DFT results

Formula; Symmetry; System; Functional; Result; observed
SrZrTeO6; P312, trigonal; 6 GPa; DFT-PBEsol; "absorption edge at α = 10 μm⁻¹ 4.025 eV; reflectance at 589 nm 12.43 %; n at 589 nm 2.089; extinction coefficient κ (λ = 589 nm) 0.000; n at 193 nm 2.251; extinction coefficient κ (λ = 193 nm) 0.668"; -
Te4As3PSe2; Cm; -; DFT (LDA); theoretical smallest direct gap 0.182 eV; -
Tl8Al; I4/mmm, tetragonal; with the lattice vectors of In8Al; rev-vdW-DF2; D(E) averaged from about 0.2 eV below to about 0.2 eV above E_F 0.425 states/eV per atom; -
Sc2InS; R-3m; -3% uniaxial strain along [1-100]; r2SCAN+D3(BJ)-ATM; mean atomic volume 20.3 Å3/atom; -
Mg2MnN3; P-1, triclinic; -; BEEF-vdW; net magnetic moment μ 0.00 μ_B/atom; -
kyanite (Al2SiO5); -; +3% [010] uniaxial strain; GW (G0W0@HSE06); theoretical energy gap 8.99 eV; unstrained Al2SiO5 (kyanite, P-1): band gap 9.4 eV (300 K, normal-incidence specular reflectance)
GeC; P63/mmc; -; r2SCAN+rVV10; "a-axis lattice constant 3.215 angstrom; crystallographic density D_x 4.357 g/cm^3; average nearest-neighbor distance ⟨d_NN⟩ 1.856 angstrom; shortest C nearest-neighbour distance 1.856 angstrom; d_max from C to its first coordination shell 1.856 angstrom"; -
KBiSe2; P4/mbm, tetragonal; with the lattice vectors of KAuSe2; DFT (r2SCAN); "average nearest-neighbor distance ⟨d_NN⟩ 2.989 angstrom; Bi-site bond length averaged over the 4 nearest neighbours 2.865 angstrom"; -
Ga2Hf2O7; C2/m; -; v2-sregTM; effective mass of electrons 0.42 m_e; -
CuCo2IO6; R3, rhombohedral; -; DFT (r2SCAN); E_f -0.69 eV/atom; -
CsNa2Bi; R-3m, rhombohedral; -; PET-OMat-S (machine-learned potential); frequency of the lowest Γ-point optical mode (negative values denote imaginary frequencies) 23.00 cm⁻¹; -
Nb3TeI7; P3m1, trigonal; -; DFT (LDA); effective mass of electrons 0.79 m_e; -